Calculated properties

beta-InSe (space group P63/mmc) by strained cells' levels (r2SCAN, without spin-orbit coupling) → hole deformation potential Ξ<sub>h</sub> 2.7 eV
B<sub>2</sub>Ta<sub>3</sub> (space group P4/mbm) by r²SCAN → bandwidth of hyperbolic dispersion 0.00 eV, CIE 1976 a,b chroma 2, L* 77, a* (redness/greenness) 0.00, CIE b* 2, minimum plasma energy over polarizations 4.32 eV
Mg<sub>2</sub>OsY<sub>3</sub> (space group Cmmm) by the Boltzmann equation for a metal (on r2SCAN's electron-phonon coupling, with PBEsol's spin-orbit correction) → conduction-electron mean free path at 300 K calculated with r2SCAN plus any correction for spin-orbit interaction 10.0 nm, ρ<sub>ph</sub>(300 K) 38.04 μΩ cm, r2SCAN square-wire resistivity ρ (w = 8 nm, T = 300 K, any SOC correction included) 49.7 μΩ cm, Drude momentum relaxation time of electrons at 300 K in r2SCAN, with any spin-orbit coupling correction included 23.9 fs, maximum-to-minimum directional resistivity ratio from r2SCAN with any spin-orbit coupling correction 1.59, phonon-limited resistivity at 300 K along the most conductive direction (r2SCAN, with any spin-orbit correction) 30.14 μΩ cm
(111)-oriented CuGa<sub>7</sub>Sr<sub>2</sub> surface (space group P-4m2) by r²SCAN → γ<sub>surf</sub> 0.88 J/m^2
spinel cadmium iron oxide (space group Fd-3m), gap: HSE06, wavelength: 589, thickness: 30 by r2SCAN+U with independent particles and HSE06's gap, at 589 nm → index of refraction at λ = 589 nm (if hν is below the direct bandgap) 2.28, optical birefringence at λ = 589 nm (provided ħω is below the direct bandgap) 0.002
NASICON-type As<sub>3</sub>NaO<sub>12</sub>Ti<sub>2</sub> by HSE06 → calculated energy band gap 4.41 eV
S<sub>4</sub>SiY<sub>5</sub> (space group I4/m) by r2SCAN with the coupling to phonons → r2SCAN electronic specific heat coefficient γ, including any spin-orbit correction 10.60 mJ/(mol K²)
AuCrTe<sub>2</sub> (space group R3m) by HSE06 → calculated energy band gap 0.00 eV
CdInPSe (space group R3m) by AMSET without the carriers' screening of phonons (r2SCAN's bands fitted to HSE06's, with spin-orbit coupling) → POP share of the total hole scattering rate at 600 K (pure crystal) 94 %, p-type power factor anisotropy at 600 K (AMSET, best-axis peak over worst-axis value at the same doping) 1.0, AMSET best-axis power factor S²σ at optimal hole doping at 600 K 19.8 μW/(cm K²), p-type conductivity at p = 10¹⁹ cm⁻³ and 600 K (AMSET) 33 S/cm, AMSET carrier mobility at a p-type doping level of 10¹⁹ cm⁻³ and T = 600 K 21 cm² V⁻¹ s⁻¹
CuGaMg<sub>2</sub>Se<sub>4</sub> (space group I-42m) by r²SCAN → r2SCAN-BTE κ<sub>l</sub> ∥ a at 300 K 5.88 W/mK, r2SCAN lattice thermal conductivity κ<sub>L</sub> in the b direction at 300 K from the phonon Boltzmann equation 5.88 W/mK, c-axis phonon thermal conductivity κ<sub>ph</sub> at T = 300 K (Boltzmann transport equation, r²SCAN meta-GGA) 5.46 W/mK, κ-weighted median phonon MFP (r2SCAN, BTE, 300 K) 95.4 nm, mean κ<sub>lat</sub> at 300 K with no phonon–isotope scattering (r2SCAN phonon BTE) 5.85 W/mK, Γ<sub>4ph</sub>/Γ<sub>total</sub> of heat-carrying phonons at 300 K (r2SCAN, BTE) 16.8 %
chalcopyrite BeP<sub>2</sub>Sn by r2SCAN+rVV10 → r2SCAN-BTE κ<sub>l</sub> ∥ a at 300 K 36.43 W/mK, r2SCAN lattice thermal conductivity κ<sub>L</sub> in the b direction at 300 K from the phonon Boltzmann equation 36.43 W/mK, c-axis phonon thermal conductivity κ<sub>ph</sub> at T = 300 K (Boltzmann transport equation, r²SCAN meta-GGA) 32.57 W/mK, κ-weighted median phonon MFP (r2SCAN, BTE, 300 K) 414.6 nm, mean κ<sub>lat</sub> at 300 K with no phonon–isotope scattering (r2SCAN phonon BTE) 41.46 W/mK, Γ<sub>4ph</sub>/Γ<sub>total</sub> of heat-carrying phonons at 300 K (r2SCAN, BTE) 6.7 %
LiMg3Ga3 (space group C2/m) by r²SCAN → shear modulus of elasticity 28 GPa, E 71 GPa
CuIn<sub>3</sub>Sb<sub>2</sub>Te<sub>2</sub> (space group P-4m2) by HSE06 → calculated smallest direct band-gap energy E<sub>g</sub>,dir 0.54 eV
(10-17)-oriented Co<sub>8</sub>NbZr<sub>3</sub> surface (space group R3m) by r²SCAN → γ<sub>surf</sub> 2.41 J/m^2
Co2Ni4Cu (space group R-3m) by r²SCAN → bulk modulus K 211 GPa
Mg3Ga2S6 (space group R3) by r²SCAN → κ<sub>L</sub> along the highest-κ direction at 300 K (r2SCAN, BTE) 6.23 W/mK
KORb<sub>6</sub> (space group C2/c) by r²SCAN → shear modulus of elasticity 1 GPa, E 4 GPa
N<sub>3</sub>Y<sub>4</sub> (space group R-3m) by vdW-DF3-opt2 → calculated energy band gap 0.00 eV
Y2In2Se5 (space group P3m1), (01-12) surface by r2SCAN+rVV10 (remark: may be polar) → γ<sub>surf</sub> 0.56 J/m^2
CuGePS (space group Pca2<sub>1</sub>) by r2SCAN+rVV10 → shear modulus of elasticity 47 GPa, E 119 GPa
Ba<sub>2</sub>LaNbO<sub>6</sub> (space group C2/m) by DD-RSH-CAM with spin-orbit coupling → calculated energy band gap 5.73 eV
Sb<sub>2</sub>SiTe<sub>4</sub> (space group R-3m) by HSE06 → calculated smallest direct band-gap energy E<sub>g</sub>,dir 0.24 eV
(001)-oriented BMoNb surface (space group Cmcm) by r²SCAN → E<sub>vac</sub> − E<sub>F</sub> 3.76 eV
MgNaPS<sub>4</sub> (space group I-4) by HSEsol → static k value 7.0